DFT-r2SCAN run on Ca3Pt4Si4 (space group Immm) finished: nearest neighbours (Pt–Si) = 2.34 Å, nearest neighbours (Ca–Pt) = 3.07 Å, nearest neighbours (Ca–Si) = 3.18 Å
DFT-r2SCAN run on Mg3Rh5Si2 (space group P4/mbm) finished: nearest neighbours (Rh–Si) = 2.30 Å, nearest neighbours (Mg–Rh) = 2.66 Å, nearest neighbours (Mg–Si) = 2.70 Å